crystal, case, method, remark, oxygen-17 quadrupolar coupling C_Q [MHz]
amorphous Ga-Zn-O with Ga:Zn = 1:1, "O atom (bonded to 1 Ga and 3 Zn; 2.82 Å from the defect) at an O vacancy holding two H (charge 0; as two H on metals; the missing O was bonded to 2 Ga and 1 Zn; nearest metals Ga at 1.8 Å, Zn at 2.0 Å, Zn at 3.0 Å, Zn at 3.1 Å and Ga at 3.2 Å)", HSE06 on r2SCAN geometries, such values missed their lab check; a learned potential made the glass; includes a lasting rearrangement of the glass, -2.96